PBEsol gives B2 nickel monoaluminide [Pm-3m, #221] (+1.6% biaxial strain parallel to (110), zero out-of-plane strain) a lowest optical-branch frequency at the BZ center (negative for an imaginary mode) of 273.4 cm⁻¹.
PET-OMat-S (machine-learned potential) gives FeCoNi [Imm2, #44] a lowest optical-branch frequency at the BZ center (negative for an imaginary mode) of 144.7 cm⁻¹.
PET-OMat-S (machine-learned potential) predicts that In3BP4 [P-43m] has a lowest optical-branch frequency at the BZ center (negative for an imaginary mode) of 72.51 cm⁻¹.
SevenNet-l3i5 (machine-learned potential) gives MoSiC2 [P6_3mc, #186] a lowest optical-branch frequency at the BZ center (negative for an imaginary mode) of 52.93 cm⁻¹.
SevenNet-l3i5 (machine-learned potential) predicts that CdHg3Zn2S6 [P3m1, #156] has a lowest optical-branch frequency at the BZ center (negative for an imaginary mode) of 20.17 cm⁻¹.
GFN1-xTB (tight binding) predicts that Ge3Si5 [Amm2, #38] (uniaxially strained by -0.8% along [010]) has a lowest optical-branch frequency at the BZ center (negative for an imaginary mode) of 64.70 cm⁻¹.
PBE predicts that a free-standing 2D crystal of BiInSe3 (under an in-plane biaxial strain of +0.8%) has a lowest optical-branch frequency at the BZ center (negative for an imaginary mode) of 25.08 cm⁻¹.
MACE-MPA-0 (machine-learned potential) gives MoCu2Al [P4/mmm] a lowest optical-branch frequency at the BZ center (negative for an imaginary mode) of 125.5 cm⁻¹.
PET-OMAD-S+D3(BJ) (machine-learned potential) gives Ga2TeSe [P-3m1] a lowest optical-branch frequency at the BZ center (negative for an imaginary mode) of 15.11 cm⁻¹.
PBE gives Li3Cu [Pm-3m] a lowest optical-branch frequency at the BZ center (negative for an imaginary mode) of 187.4 cm⁻¹.
PET-MAD-S 1.6+D3(BJ) (machine-learned potential) predicts that BAl2NP2 [P3m1, #156] has a lowest optical-branch frequency at the BZ center (negative for an imaginary mode) of 102.3 cm⁻¹.
SevenNet-0 (machine-learned potential) predicts that a free-standing 2D crystal of germanium(II) sulfide (-0.75% uniaxial strain along the shortest lattice vector) has a lowest optical-branch frequency at the BZ center (negative for an imaginary mode) of 58.94 cm⁻¹.